First-principles data

PBEsol run on Pd4CuIn intermetallic (space group F-43m) finished: theoretical density = 10.38 g/cm³, average distance from each atom to its closest neighbor = 2.721 Å, unit cell dimension a = 7.284 Å, mean Pd-site bond distance (CN = 6) = 2.575 Å